HSE06 on r2SCAN+rVV10 geometries gives a free-standing wurtzite (P6_3mc) AlN(0001) slab with 2 cation layers (2×2 in-plane supercell, A = 33 Å², 3 OH⁻ added to the positive termination and an equal number of H⁺ to the negative one) (remark: not checked against measurements; it may have no barrier to the lower form; sensitive to the arrangement of H; only metastable) a vacuum level on the side the polarization points toward minus that on the opposite side of 2.22 eV.

PBEsol on r2SCAN+rVV10 geometries predicts that a free-standing (0001) film of 10 cation layers cut from wurtzite (P63mc) ZnO (2×2 cell, with 2 × (OH⁻ added on the positive face and H⁺ added on the negative face) per 36 Å² cell) (remark: not checked against measurements; sensitive to the arrangement of H) has a vacuum level on the side the polarization points toward minus that on the opposite side of -0.05 eV.

r2SCAN+rVV10 gives a free-standing wurtzite (P6_3mc) GaN(0001) slab with 7 cation layers (2×2 in-plane supercell, A = 35 Å², 3 OH⁻ added to the positive termination and an equal number of H⁺ to the negative one) (remark: not checked against measurements; sensitive to the arrangement of H) a vacuum level on the side the polarization points toward minus that on the opposite side of 0.96 eV.

r2SCAN on r2SCAN+rVV10 geometries predicts that a freestanding (101)-oriented ZrO2 thin film 6 cation layers thick, cut from the ferroelectric orthorhombic Pca2_1 phase (polar axis along c, 3 H2O adsorbed on each surface and 1 H⁺ transferred from the positive to the negative surface per 37 Å² cell) (remark: not checked against measurements; sensitive to the arrangement of H) has a vacuum level on the side the polarization points toward minus that on the opposite side of -0.33 eV.

HSE06 on r2SCAN+rVV10 geometries predicts that a freestanding (001)-oriented Hf0.5Zr0.5O2 thin film 6 cation layers thick, cut from the ferroelectric orthorhombic Pca2_1 phase (polar axis along c, alternating Hf/Zr layers, uptake of 1 HF per 26 Å² on each face, face polarity labels taken from the as-cut slab) (remark: not checked against measurements; the film left that phase as it relaxed, and what it became depends on the search; sensitive to the arrangement of H) has a vacuum level on the side the polarization points toward minus that on the opposite side of -0.38 eV.